First-principles data

* bare (110)-oriented molybdenum surface, surface Mo atom (bonded to H and 10 Mo; level with the adsorbate-free surface's top heavy atom; one of 4 alike) beside reacted H2S (split into S (on Mo) and 2 × H (on Mo)), coverage 0.89 per nm²: PBEsol ΔSCF on r2SCAN+rVV10 geometries (remark: other products may be lower) Mo 3d5/2 core-level binding energy relative to EF (calibrated against one experimental peak) 227.72 eV, ΔEB(Mo 3d5/2) relative to the substrate line -0.17 eV
* a-HfO2 surface, F surface density 6.7 nm⁻², reaction Hf(acac)3* + F* + Sn(acac)2(g) → Hf(acac)4* + SnF(acac)(g) at a top Hf atom (originally bonded to 5 F and 1 O), 1.19 nm² cell: ωB97M-V//r2SCAN+rVV10 (remark: not checked against measurements; a state may be metastable; crowded by its periodic images; one patch of a glass that a learned potential made; the surface is metastable, as it has a lower form) energy change on ligand uptake -0.10 eV
* 4H polytype of SiC (P6₃mc) with phosphorus substituted for 2.78% of its carbon atoms (1.3×10²¹ dopants per cm³), periodic array of neutral dopants, site beside 4 Si (hexagonal), at the undoped r2SCAN lattice, site symmetry 3m, no spin-orbit coupling: LAK on r2SCAN geometries (remark: the same calculation in HSE06 missed its lab check; another form is close in energy, and other methods may prefer it) εF − εv 3.160 eV, electron optical effective mass 0.463 m_0, unscreened Drude plasma energy 2.00 eV
* 3C-SiC [F-43m, #216], point defect Ta_i, charge +3: DFT-PBEsol (remark: from a small supercell, whose images affect the defect strongly; rough, as a distortion around the defect is nearly unstable) on-site force constant of Ta along the softest direction 24.2 eV/Å², Ta self-force constant in the principal direction of intermediate stiffness 41.1 eV/Å², largest eigenvalue of the on-site force-constant matrix of Ta 49.3 eV/Å²
* Lu-doped rocksalt Al0.67Sc0.33N with 2.08% of the cation sites substituted, stress-free, one quasi-random Al31Sc16LuN48 cell: r2SCAN+rVV10 cell volume normalised by the number of cation sites 18.93 Å^3
* polar orthorhombic (Pca21) HfO2 with Nd on 6.25% of the cation sites and compensating vacancies on 1.56% of the O sites, (111) film at -2% biaxial strain, one quasi-random Hf30Nd2O63 cell, single domain, axis 1 the long one and 3 along the polarization as counted from fluorite: DFT-PBEsol (remark: not checked against measurements) elastic stiffness constant C11 395 GPa, elastic stiffness constant C22 390 GPa, elastic stiffness constant C33 386 GPa, elastic stiffness constant C23 138 GPa, elastic stiffness constant C13 136 GPa, elastic stiffness constant C12 166 GPa
* perovskite SrTiO3:Bi,Na (1 Bi_Sr + 1 Na_Sr per 4 f.u.), lowest arrangement found, stress-free, space group Pm, pseudocubic axes a ≤ b ≤ c, single domain at 0 K and fixed strain: DFT (LDA) (remark: the same calculation in r2SCAN+rVV10 missed its lab check; the cell is polar, so this may be a frozen ferroelectric's response; omits the quantum motion that keeps real SrTiO3 non-polar) dielectric constant along b between fields of ±1 MV/cm 125, P_ind along b at 1 MV/cm 10.99 μC/cm2, Wst (1 MV/cm, E ∥ b) 5.49 J/cm³
* Si [Fd-3m, #227], ordered alloy with magnesium at a site fraction x = 1/16 on the silicon sublattice, neutral Si15Mg cell of symmetry F-43m, in shear on (111) along [11-2], other stresses relaxed: DFT (r2SCAN) τ_true(γ = 1.4%) 0.44 GPa, τ_true(γ = 3.5%) 1.08 GPa, τ_true(γ = 7%) 2.20 GPa, τ_true(γ = 10.5%) 3.29 GPa, τ_true(γ = 14%) 4.23 GPa, τ_true(γ = 17.5%) 4.94 GPa
* amorphous InGaZnO4 generated with a cooling rate of 270 K/ps, Ga atom (neighbours O at 1.86, 1.91, 1.96 and 2.01 Å; H at 1.71 Å; nearest metal Ga at 3.01 Å; 1.71 Å from the defect) at an O vacancy holding one H (charge +1; as H on metal; the missing O was bonded to 2 In and 2 Ga; nearest metals Ga at 1.8 Å, In at 2.1 Å, Ga at 2.3 Å, In at 2.5 Å and In at 3.6 Å): r2SCAN ΔSCF (remark: not checked against measurements; a learned potential made the glass; without the cell's charged background, about 0.2 eV higher per unit of positive charge) Ga 2p XPS binding energy shift vs. the mean over Ga atoms in the defect-free film 0.34 eV
* single H atom adsorbed on free-standing puckered SnS monolayer: r2SCAN+rVV10 (remark: one charge is never the lowest in HSE06 (negative U); such values missed their lab check) donor level (+1/0) above Ev 1.14 eV, donor level (+1/0) below Ec 0.73 eV, absolute (+1/0) transition level (vacuum level = 0) -3.81 eV, acceptor level (0/-1) above Ev 0.84 eV, acceptor level (0/-1) below Ec 1.03 eV, absolute (0/-1) transition level (vacuum level = 0) -4.12 eV
* the reaction CH3CCHCCH3* → CH3CCHCCH2* + H* on Al-terminated θ-CuAl2(001) precovered with 10.9 O per nm², 1.46 nm² cell: rev-vdW-DF2 (remark: the layer has a lower arrangement that the search missed; the barrier may be too high, as the path starts above the reactants' lowest state; the surface itself rearranges; the layer rearranges into a higher form than its reference, and a lower one may exist; may include a further rebuilding of the surface) length of the breaking C-H bond in the transition state 1.55 Å, modulus of the imaginary harmonic frequency of the transition structure on a rigid slab 910 cm^-1, net atomic Bader charges summed over the adsorbate in the transition state -2.90 e, change in forward activation energy on including zero-point energy -0.17 eV
* Σ3 (110) twist grain boundary in rock-salt TiC: DFT-PBEsol (remark: not checked against measurements) grain-boundary energy, γGB 2.517 J m-2
* In3AlAs4 [P-43m], interstitial Ru, an ordered alloy: hybrid DFT (HSE06) shortest Ru–Al separation, defect charge +1 2.51 Å, shortest Ru–Al separation, defect charge 0 2.45 Å
* NH2/NH-terminated β-Si3N4(0001) (6.0 NH2 nm⁻², 6.0 NH nm⁻²), band of the umbrella of CH3 bonded to N (mixed with the antisymmetric deformation of CH3 bonded to Si; 2 modes per cell) at the reacting site after the step N-H* + SiMe2(NMe2)2 → N-SiMe2(NMe2)* + HNMe2, 1.5 nm² cell: r2SCAN+rVV10 (remark: the product may have lower forms) relative contribution of the named vibration to the band 76 %
* monoclinic (P21/c) ZrO2 with Si on 12.5% of the cation sites, stress-free, one quasi-random Zr28Si4O64 cell: r2SCAN+rVV10 (remark: the monoclinic phase is strongly distorted; a more distorted form of the stress-free monoclinic phase is lower) mean Bader charge on Si atoms 3.30 e, mean Bader charge on Zr atoms 2.69 e, mean Bader charge on O atoms -1.38 e
* gaseous CH3CHFCH3, name: 2-fluoropropane: binary-encounter-Bethe (BEB) theory on Hartree-Fock orbitals with an ωB97M-V threshold (remark: not checked against measurements; its ionization threshold is unsure) total cross section for ionization by electron impact at 12 eV 0.0143 Å², total cross section for ionization by electron impact at 15 eV 0.364 Å², total cross section for ionization by electron impact at 20 eV 1.94 Å², total cross section for ionization by electron impact at 30 eV 4.77 Å², total cross section for ionization by electron impact at 50 eV 7.53 Å², total cross section for ionization by electron impact at 70 eV 8.37 Å²
* clean silicon (001) 2×1 surface under an equibiaxial in-plane strain of +3.0%, reaction Al (second layer) + Si (top layer) → Al (top layer) + Si (second layer) (direct exchange between the top two layers; the two bonded atoms swap places directly, with no adatom or vacancy to help), 2.51 nm² cell: rev-vdW-DF2//r2SCAN+rVV10 (remark: not checked against measurements; a bare dimer is flat rather than buckled in some state; its electronic state is in doubt; on this stretched face a flat dimer may be lower) activation barrier relative to an intermediate 1.55 eV, activation energy for the back reaction 1.86 eV
* monoclinic Zn13Rh [C2/m, #12], r2SCAN structure, axes c < b < a: DFT (r2SCAN) ρλ product (constant mean free path, from the direction-averaged conductivity) 15.5 ×10⁻¹⁶ Ω m²
* wurtzite AlN alloyed with Ca and Ti at 8.33% and 8.33% of the cation sites, respectively, (0001) film at +3% biaxial strain, one quasi-random Al40Ca4Ti4N48 cell: r2SCAN+rVV10 (remark: this method missed its lab check) piezoelectric coupling coefficient kt^2 20.3 %
* SiHCl2* on Si-terminated C54-TiSi2(111) precovered with 8.8 Si*/nm², 1.36 nm² cell: rev-vdW-DF2 sum of net atomic Bader charges over the adsorbate -0.03 e, change in work function due to adsorption -0.01 eV, highest adsorbate normal-mode frequency (harmonic approximation) 2167 cm^-1
* a regular Si-Si bond near the interface of SiO2 on Si0.75Ge0.25(001) strained to Si, 1.6 Å into the Si0.75Ge0.25 from interface 1, total charge +1, reaction: Si-H-Si → Si-Si + H on a nearby anion: HISS + transition-state theory with a kT/h prefactor (remark: one path at one site in one model; not checked against measurements) common logarithm of the forward rate coefficient in s⁻¹, with zero-point correction, at 125 °C -7.9, common logarithm of the forward rate coefficient in s⁻¹, with zero-point correction, at 400 °C 0.8
* a-ZrO2/a-SiO2 interface with a nearby oxygen vacancy, 0.3 Å into the amorphous ZrO2 from interface 1, at a site bonded to 1 Si + 1 Zr: TASK (remark: one site in one model; a metastable level in HSE06; a lower structure may be missing; the same calculation in HSE06 missed its lab check) ε(+2/+1) − E_VBM, a-ZrO2 4.00 eV
* amorphous In2O3 (a-In2O3), In atom (bonded to 5 O; 3.52 Å from the defect) at an O vacancy (charge +2; the missing O was bonded to 4 In; nearest metals In at 2.1 Å, In at 2.2 Å, In at 2.3 Å, In at 2.7 Å and In at 3.5 Å): HSE06 on r2SCAN geometries (remark: such values missed their lab check, which had only other elements; a learned potential made the glass; the structure isn't a minimum in HSE06; includes a lasting rearrangement of the glass) C_Q(¹¹⁵In) 209 MHz
* the gas-phase dissociative electron attachment e⁻ + SnMe2(NH2) → SnMe2⁻ + NH2: ωB97M-V//ωB97X-D3(BJ) (remark: not checked against measurements) minimum energy thermochemically required for the reaction at 0 K 1.39 eV
* the reaction Al(EtCp)(CH3)* → Al(CH3)* + (EtCp)* on Al/Ni-terminated NiAl(110): RPBE//rev-vdW-DF2 (remark: this method puts whole depositions too far uphill) ΔE_rxn (species adsorbed separately) 0.13 eV
* o-phase Hf0.5Zr0.5O2(100) on an amorphous SiO2 layer, Hf atom (bonded to 8 O at 2.07 to 2.51 Å; 1.1 Å into the orthorhombic Hf0.5Zr0.5O2 from the interface) in a stack: PBEsol ΔSCF on HSE06 geometries (remark: atoms' shifts narrowly missed their lab check; one small model of the interface; the alloy is an ordered stand-in; the frozen core made Hf's shifts 21% too large in test molecules) shift in hafnium 4f binding energy from the average for atoms inside the orthorhombic-phase Hf0.5Zr0.5O2 0.37 eV, initial-state part of the Hf 4f shift (relative to the mean line inside the orthorhombic Hf0.5Zr0.5O2) 0.27 eV, final-state (screening) part of the Hf 4f shift (relative to the mean line inside the orthorhombic Hf0.5Zr0.5O2) 0.10 eV
* conversion of adsorbed Ti(NH)I3 and adsorbed hydrogen into adsorbed Ti(NH)I2 and adsorbed HI on N/Ti-terminated TiN(100): r2SCAN+rVV10//rev-vdW-DF2 (remark: the same calculation in rev-vdW-DF2 missed its lab check; only an estimate, as no saddle converged; the top lies below the separated reactants or products) reaction barrier referenced to the separately adsorbed reactants 1.87 eV
* wurtzite AlN(0001) film sandwiched between two Pt(111) electrodes under short-circuit boundary conditions, 12 cation planes thick, fcc Pt strained to fit the film, abrupt single-domain model, at the interface that the polarization points away from: r2SCAN+rVV10 (remark: not checked against measurements; an electrode reconstructed) number of contacts per unit area between film N and electrode Pt atoms 12.0 per nm², shortest N(film)–Pt(electrode) distance 2.16 Å, mean contact distance between the film's nitrogen and the electrode's platinum atoms 2.16 Å, number of contacts per unit area between film Al and electrode Pt atoms 28.0 per nm², shortest Al(film)–Pt(electrode) distance 2.79 Å, mean contact distance between the film's aluminum and the electrode's platinum atoms 3.00 Å
* an O vacancy with added 2 H near the interface of amorphous HfO2 on amorphous In2O3, 2.0 Å into the amorphous HfO2 from interface 1: HISS (remark: one site in one model; a lower structure may be missing; the passivant doesn't stay bonded at the defect; not checked against measurements) E_bind(2 H) referenced to free atoms, positive for binding, at EF = EV of a-In2O3 12.46 eV, total binding energy with respect to 2 isolated H atoms (positive = stable), Fermi level at the middle of the a-In2O3 band gap 9.50 eV, binding energy against dissociation into 2 free H atoms (positive = bound), at EF = EC of amorphous In2O3 6.54 eV
* polar orthorhombic (Pca21) Hf0.5Zr0.5O2 with Ga on 12.5% of the cation sites and Nb on 12.5% of the cation sites, stress-free, one quasi-random Hf12Zr12Ga4Nb4O64 cell, uniform polarization reversal with the polar and spacer layers swapping roles: HSE06 on r2SCAN+rVV10 geometries (remark: another path to the same state is lower) theoretical VBM–CBM gap (at the transition state) 4.9 eV
* gaseous OsH3⁻, triplet, anion of: osmium trihydride: PBE0-D3(BJ)//ωB97X-D3(BJ) (remark: a ground state's spin is unsure) singlet–triplet electronic energy gap (ES − ET) 0.02 eV, quintet–triplet electronic energy gap (EQ − ET) 0.33 eV
* dissociation of CNH2* into CNH* and H* on the Si-terminated TiSi(210) surface (lattice parameters b < c < a): harmonic transition-state theory on RPBE//rev-vdW-DF2 log10(k1/s⁻¹), forward step, T = 200 °C 3.4, log10(k1/s⁻¹), forward step, T = 300 °C 5.2, log10(k1/s⁻¹), forward step, T = 400 °C 6.4, log10 of the reverse rate coefficient in s⁻¹ per surface site at 300 °C, for unit coverages of the reacting species 7.8